Q: What does PBE give for B4PSb3 (P-43m) (remark: doubtful: it includes the strain energy of another functional's geometry)?
A: The excess enthalpy over a mechanical mixture of F-43m BP and F-43m BSb is 91.41 meV atom⁻¹.

Task: estimate the PBE+D3(BJ) result for B2PSb (P-4m2).
Answer: excess enthalpy over a mechanical mixture of F-43m BP and F-43m BSb 131.8 meV atom⁻¹

Task: estimate the PBE+D3(BJ) result for B4SbP3 (P-43m).
Answer: excess enthalpy over a mechanical mixture of F-43m BP and F-43m BSb 112.3 meV atom⁻¹